Calculated properties

According to optB88-vdW, InGaAl4P2As4 (space group C2/m) (remark: doubtful: it includes the strain energy of another functional's geometry) has a ΔH_mix relative to GaAl2PAs2 (Immm) and InAl2PAs2 (Immm) of 0.369 meV/atom. At the r2SCAN meta-GGA level, Y3Pt2Ga4 (space group C2/m) shows a formation energy per atom of -1.1 eV atom⁻¹.